Compound, System, Theory, Remark, Calculated E_g (counting any defect levels) [eV]
polar Pca2₁ phase of Hf0.5Zr0.5O2 with 3.12 cat.% Mg and 3.12 cat.% W, "stress-free, one quasi-random Hf15Zr15MgWO64 cell", LDA, not checked against measurements, 2.43